According to DFT (PBEsol), Hf(Pb) (site 2 of 2) in Pb2BiLiO6 [#146] (site fraction 1/6) has an a-axis lattice constant of 5.724 Å, a cell length c of 14.55 Å, an average bond length at the dopant site (6 nearest neighbors) of 2.085 Å and a relative change in mean atomic volume of -1.499 %.